Formula	Symmetry	Case	Method	Electron affinity [eV]
(0001) Bi₄GeS₇ surface	P-3m1	terminated by S over Bi, S and Ge, from the bulk band edges	r2SCAN+rVV10	5.2
(110) TiBa₃S₅ surface	I4/mcm	terminated by a half layer of Ba₂S₂ over Ba, from the bulk band edges	r2SCAN+rVV10	2.9
BiCo2BP2O10	P21/m	(011) surface, ending in O over O, O and P, from the bulk band edges	HSE	4.1
(001) MnBa₂S₃ surface	Pnma	terminated by Mn over S, from the bulk band edges	HSE	2.7
Ca2CoTeO6	P21/c	(010) surface, ending in O over O, from the bulk band edges	r2SCAN+U	4.0
(110) SnZn₂GeN₄ surface	I-4	terminated by N over ZnSn, from the bulk band edges	HSE	4.2
MgSiAsP	Cc	(010) surface, ending in P over Si, from the bulk band edges	r²SCAN	4.0
(0001) Al₃NaCs₂F₁₂ surface	R-3m	terminated by a half layer of Na over Cs, from the bulk band edges	r²SCAN	-1.1
(111) LT-PtTiGe surface	-	terminated by Ti over Pt, from the bulk band edges	HSE	2.5
(001) La₂BaTe₄ surface	Cmcm	terminated by a half layer of BaTe over Te, from the bulk band edges	r2SCAN+rVV10	4.3
(102) CsI₄ surface	P2₁/c	terminated by I over CsI, from the bulk band edges	r2SCAN+rVV10	4.0
(0001) MgCa₄Te₅ surface	R-3m	terminated by a half layer of Mg over Te, from the bulk band edges	r2SCAN+rVV10	2.9
Sr6HfO8	Fm-3m	(100) surface, ending in Sr2HfO4 over O, from the bulk band edges	r²SCAN	0.5
Ba2NH	R-3m	(10-11) surface, ending in half a plane of H over Ba, from the bulk band edges	r²SCAN	0.8
(201) As₂TeSe₂ surface	C2/m	terminated by Se over Se and AsTe, from the bulk band edges	r2SCAN+rVV10	4.5
(011) GdLa₇O₁₂ surface	I2₁2₁2₁	terminated by La₄O₆ over LaO₂, from the bulk band edges	HSE	0.1